compound & symmetry & case & method & result \\
\hline
rhombohedral Mn$_3$FeSi$_4$ (manganese iron silicide) & R3 & (2$\bar{1}$$\bar{1}$3) surface & r2SCAN & surface energy σ 2.0 J m⁻² \\
hexagonal V$_{12}$Al$_3$C$_8$ (vanadium aluminum carbide) & P6$_3$/mcm & - & PBEsol & mass density 5.37 g/cm^3; formation energy with respect to competing phases -12 meV per atom; N(E$_F$) 0.46 per eV per atom \\
orthorhombic GdUTe$_6$ (gadolinium uranium telluride) & Amm2 & - & r²SCAN+rVV10 & barrier height for layer gliding 4.03 meV/Å^2; interlayer sliding barrier (at the harder gap if there are two) 4.03 meV/Å^2 \\
triclinic CuIn$_3$Al$_8$Sb$_{12}$ (copper indium aluminum antimonide) & P1 & (32$\bar{3}$) surface & r²SCAN+rVV10 & surface energy σ 0.7 J m⁻² \\
RuTeSe & P213 & - & HSE06 & computed band-gap energy 1.2 eV \\
cubic Cs$_2$Ba$_2$(CO$_3$)$_3$ & I2$_1$3 & - & r²SCAN+rVV10 & mass density 4.41 g/cm^3; formation energy with respect to competing phases -2 meV per atom; cohesive energy 5.71 eV per atom \\
tetragonal Rh-Zn-Ga compound Rh$_2$ZnGa & P4/mmm & (102) surface & r2SCAN & work function Φ 4.7 eV \\
FeIrO4 & I41md & neutral O vacancy, O-rich & r2SCAN & ΔE$_f$ 2.5 eV \\
GdNiGa3Ge & I4mm & - & r2SCAN & average volume per atom 18 Å3/atom \\
orthorhombic Ga$_{10}$Si$_2$O$_{19}$ & Cmc2$_1$ & - & HSE06 & average volume per atom 12 Å3/atom \\
hexagonal Y-Fe compound YFe$_3$ & P6$_3$/mmc & (10$\bar{1}$2) surface & r2SCAN & surface energy σ 1.8 J m⁻² \\
tetragonal ordered ZnSe$_{0.25}$S$_{0.75}$ & I$\bar{4}$2m & - & r²SCAN+rVV10 & magnetization M 0.0 μB per atom \\